Calculated properties

KAgHfS3 [P21/m] by r2SCAN shifted to the HSE06 gap => calculated onset above band gap 0.73 eV, onset of direct absorption at 10 per μm 3.28 eV, direct absorption at 589 nm 0.31 per μm, efficiency of an ideal solar cell 0.5 μm thick by direct absorption 12.0 %
Cs2PtF5 [P4/mmm] by r2SCAN shifted to the HSE06 gap => calculated onset above band gap 0.03 eV, onset of direct absorption at 10 per μm 2.63 eV, direct absorption at 589 nm 0.00 per μm, efficiency of an ideal solar cell 0.5 μm thick by direct absorption 9.9 %
Mn₂Zr₃Se₈ [C2/m, No. 12] by r2SCAN+rVV10 shifted to the HSE06 gap => calculated onset above band gap 0.18 eV, onset of direct absorption at 10 per μm 1.84 eV, direct absorption at 589 nm 19 per μm, efficiency of an ideal solar cell 0.5 μm thick by direct absorption 27.6 %
RbLaPtO3 [C2/m] by r2SCAN shifted to the HSE06 gap => calculated onset above band gap 1.35 eV, onset of direct absorption at 10 per μm 3.93 eV, direct absorption at 589 nm 0.00 per μm, efficiency of an ideal solar cell 0.5 μm thick by direct absorption 1.2 %
NaBaSb [P-62m] by r2SCAN+rVV10 shifted to the HSE06 gap => calculated onset above band gap 0.09 eV, onset of direct absorption at 10 per μm 2.15 eV, direct absorption at 589 nm 8.7 per μm, efficiency of an ideal solar cell 0.5 μm thick by direct absorption 29.8 %
Li₂BiPuS₄ [P2/m, No. 10] by r2SCAN shifted to the HSE06 gap => calculated onset above band gap 0.38 eV, onset of direct absorption at 10 per μm 3.71 eV, direct absorption at 589 nm 0.00 per μm, efficiency of an ideal solar cell 0.5 μm thick by direct absorption 9.2 %
Tl₂DyScS₄ [P2/m, No. 10] by r2SCAN shifted to the HSE06 gap (remark: 4f levels left out) => calculated onset above band gap 1.44 eV, onset of direct absorption at 10 per μm 3.34 eV, direct absorption at 589 nm 0.00 per μm, efficiency of an ideal solar cell 0.5 μm thick by direct absorption 2.9 %
LiCo(SeO₄)₂ [C2/m, No. 12] by r2SCAN+U shifted to the HSE06 gap => calculated onset above band gap 0.12 eV, onset of direct absorption at 10 per μm 2.98 eV, direct absorption at 589 nm 0.00 per μm, efficiency of an ideal solar cell 0.5 μm thick by direct absorption 9.0 %
Tl2RuCl4F2 [C2/m] by r2SCAN+rVV10 shifted to the HSE06 gap => calculated onset above band gap 0.04 eV, onset of direct absorption at 10 per μm 3.05 eV, direct absorption at 589 nm 3.6 per μm, efficiency of an ideal solar cell 0.5 μm thick by direct absorption 15.6 %
LaCuSnSeS₂ [Cmcm, No. 63] by r2SCAN shifted to the HSE06 gap => calculated onset above band gap 0.24 eV, onset of direct absorption at 10 per μm 2.68 eV, direct absorption at 589 nm 0.00 per μm, efficiency of an ideal solar cell 0.5 μm thick by direct absorption 15.8 %
Ta₃SBr₆Cl [P3m1, No. 156] by r2SCAN+rVV10 shifted to the HSE06 gap => calculated onset above band gap 0.00 eV, onset of direct absorption at 10 per μm 1.84 eV, direct absorption at 589 nm 5.9 per μm, efficiency of an ideal solar cell 0.5 μm thick by direct absorption 30.0 %
Rb₂PdS₂ [Immm, No. 71] by r2SCAN+rVV10 shifted to the HSE06 gap => calculated onset above band gap 0.64 eV, onset of direct absorption at 10 per μm 3.28 eV, direct absorption at 589 nm 0.00 per μm, efficiency of an ideal solar cell 0.5 μm thick by direct absorption 3.9 %
Na2HoYSe4 [P2/m] by r2SCAN+rVV10 shifted to the HSE06 gap (remark: 4f levels left out) => calculated onset above band gap 0.97 eV, onset of direct absorption at 10 per μm 3.68 eV, direct absorption at 589 nm 0.00 per μm, efficiency of an ideal solar cell 0.5 μm thick by direct absorption 0.6 %
Y₂ScCrS₆ [P2₁/c, No. 14] by r2SCAN shifted to the HSE06 gap => calculated onset above band gap 0.07 eV, onset of direct absorption at 10 per μm 2.61 eV, direct absorption at 589 nm 0.00 per μm, efficiency of an ideal solar cell 0.5 μm thick by direct absorption 18.1 %
Tl₃ErTm₂Te₆ [C2/m, No. 12] by r2SCAN+rVV10 shifted to the HSE06 gap (remark: 4f levels left out) => calculated onset above band gap 1.48 eV, onset of direct absorption at 10 per μm 2.94 eV, direct absorption at 589 nm 0.028 per μm, efficiency of an ideal solar cell 0.5 μm thick by direct absorption 4.4 %
silver ferricyanide [P3̄1m, No. 162] by r2SCAN shifted to the HSE06 gap => calculated onset above band gap 0.05 eV, onset of direct absorption at 10 per μm 3.89 eV, direct absorption at 589 nm 0.00 per μm, efficiency of an ideal solar cell 0.5 μm thick by direct absorption 11.6 %
Na₃Ca₃AlP₄ [P6₃mc, No. 186] by r2SCAN shifted to the HSE06 gap => calculated onset above band gap 0.33 eV, onset of direct absorption at 10 per μm 3.06 eV, direct absorption at 589 nm 0.65 per μm, efficiency of an ideal solar cell 0.5 μm thick by direct absorption 15.9 %
La₃CuO₆ [P2/m, No. 10] by r2SCAN shifted to the HSE06 gap => calculated onset above band gap 0.30 eV, onset of direct absorption at 10 per μm 3.10 eV, direct absorption at 589 nm 0.00 per μm, efficiency of an ideal solar cell 0.5 μm thick by direct absorption 8.6 %
ZnCo4O8 [C2/m] by r2SCAN+U shifted to the HSE06 gap => calculated onset above band gap 0.09 eV, onset of direct absorption at 10 per μm 2.97 eV, direct absorption at 589 nm 0.00 per μm, efficiency of an ideal solar cell 0.5 μm thick by direct absorption 13.0 %
AgBi₂Se₃F [P2₁/m, No. 11] by r2SCAN shifted to the HSE06 gap + spin-orbit coupling => calculated onset above band gap 0.31 eV, onset of direct absorption at 10 per μm 1.27 eV, direct absorption at 589 nm 44 per μm, efficiency of an ideal solar cell 0.5 μm thick by direct absorption 17.9 %
K3LiPu2Se6 [C2/m] by r2SCAN+rVV10 shifted to the HSE06 gap => calculated onset above band gap 0.18 eV, onset of direct absorption at 10 per μm 1.50 eV, direct absorption at 589 nm 16 per μm, efficiency of an ideal solar cell 0.5 μm thick by direct absorption 28.2 %
YSbTe [Pnma, No. 62] by r2SCAN+rVV10 shifted to the HSE06 gap => calculated onset above band gap 0.55 eV, onset of direct absorption at 10 per μm 1.22 eV, direct absorption at 589 nm 33 per μm, efficiency of an ideal solar cell 0.5 μm thick by direct absorption 8.9 %
Ag3PdF7 [Cm] by r2SCAN shifted to the HSE06 gap => calculated onset above band gap 0.02 eV, onset of direct absorption at 10 per μm 1.93 eV, efficiency of an ideal solar cell 0.5 μm thick by direct absorption 26.7 %
Na₄AgTeO₆ [C2/c, No. 15] by r2SCAN shifted to the HSE06 gap => calculated onset above band gap 0.84 eV, onset of direct absorption at 10 per μm 3.18 eV, direct absorption at 589 nm 0.00 per μm, efficiency of an ideal solar cell 0.5 μm thick by direct absorption 4.4 %